HgZn₂Sn (F-43m), under 2 GPa
functional: PBE+D3(BJ)
Fermi-surface average of vF: 11.59 10⁵ m/s

CsCl-type MnPd
functional: DFT-LDA
remark: not the ground state; doubtful
Fermi-surface average of vF: 4.471 10⁵ m/s

CrB-type CaSi (Cmcm), under 2 GPa
functional: GGA-PBEsol
remark: doubtful
Fermi-surface average of vF: 3.414 10⁵ m/s

face-centered cubic Ag
functional: DFT-LDA
Fermi-surface average of vF: 14.40 10⁵ m/s
isotropic shear modulus μ (Hill approximation): 38.91 GPa
aggregate Young's modulus Y (VRH): 106.5 GPa
elastic stiffness c11: 162.7 GPa
elastic stiffness c12: 121.5 GPa
elastic stiffness c44: 59.53 GPa
measured: shear modulus = 30.3 GPa (293 K, isotropic aggregate), Young's modulus = 81 GPa (fcc, 293 K), C11 = 122 GPa (cubic, 298 K), C12 = 93.7 GPa (single crystal, 300 K, adiabatic), C44 = 46.1 GPa (single crystal)

TaMo (Pm-3m)
functional: GGA-PBE
remark: doubtful
Fermi-surface average of vF: 8.039 10⁵ m/s

hcp Ni (P63/mmc)
functional: revPBE
remark: doubtful
Fermi-surface average of vF: 1.915 10⁵ m/s

ZrN (P6₃/mmc), ε_biax = -1.5% in the (0001) plane
functional: WC
remark: doubtful
Fermi-surface average of vF: 4.722 10⁵ m/s

RuCrN₂ (P3m1), at the lattice parameters of RuWN₂
functional: GGA-PBE
remark: doubtful
Fermi-surface average of vF: 2.038 10⁵ m/s